Computed values

FeH₂C₈O₈F₁₂ in P-1, no. 2 by r²SCAN+U+rVV10 → volume magnetization μ0M 0.13 T
NiFeCl6 in C2/m by r²SCAN+U+rVV10 → volume magnetization μ0M 0.13 T
Mn₅Cr₃O₁₆ in Cm, no. 8 by r²SCAN+U → volume magnetization μ0M 1.00 T
Ti₁₂NiZn₃ in P4/mmm, no. 123 by r²SCAN → volume magnetization μ0M 0.11 T, Fermi-level spin polarization -5 %